Simulation summary

TaNb3V2C3 (tantalum niobium vanadium carbide) [P3m1]; PET-MAD-S 1.6 (machine-learned potential); average volume per atom: 13.0 Å^3/atom
Sr2PtAgN (strontium platinum silver nitride) [P4/mmm]; DFT-HSE06 (remark: without LO-TO splitting); top zone-centre optical mode: 744 cm^-1
CaAl2B2O7 [R32]; DFT-PBEsol; lowest zone-center optical phonon frequency (negative if imaginary): 39.18 cm^-1; average high-frequency dielectric constant: 2.531; directionally averaged long-wavelength refractive index: 1.591; extraordinary minus ordinary refractive index: -0.077
ordered RbMg0.5Zn0.5F3 [Fm-3m]; DFT (LDA) (remark: doubtful); hole effective mass (harmonic mean over directions): 4.618 m0
Zr2Se (zirconium selenide) [P63/mmc], +1.5% biaxial strain in the (11-20) plane; GFN1-xTB (tight binding) (remark: doubtful: it relaxed to a cell whose proportions differ from the given one's by over 8%); lowest zone-center optical phonon frequency (negative if imaginary): 26.97 cm^-1
AgHgBi2As2 [Pm]; PET-OMat-S (machine-learned potential); G_H: 7.42 GPa; polycrystalline Young's modulus (Hill): 20.79 GPa; VRH Poisson's ratio: 0.402; longitudinal wave velocity of the polycrystalline aggregate: 2.244 km s⁻¹; aggregate shear-wave velocity V_S: 0.909 km s⁻¹; Debye temperature derived from elastic moduli: 102.1 K
intermetallic TiTa2W [P4/mmm], on the lattice of TiTa2Cr; DFT-HSE06; lowest zone-center optical phonon frequency (negative if imaginary): 84.60 cm^-1
SnGePb [P3m1]; PET-OMat-S (machine-learned potential) (remark: without LO-TO splitting); top zone-centre optical mode: 202 cm^-1
Mg2Pt3Si (magnesium platinum silicide) [R-3m]; DFT-HSE06 (remark: doubtful: it includes the strain energy of another functional's geometry); heat of formation: -0.97 eV/atom
SnBi4Se7 (tin bismuth selenide) [P-3m1]; DFT (LDA); elastic constant C44: 38.05 GPa; VRH Poisson's ratio: 0.256
intermetallic CaRuNiGa2 [I-4m2]; HSEsol; density of electronic states g(E) within roughly 0.2 eV on either side of the Fermi level: 0.176 states/eV per atom
CuTl3Sb2Te2 [P-4m2]; PET-OMAD-S (machine-learned potential); heat of formation: 0.05 eV/atom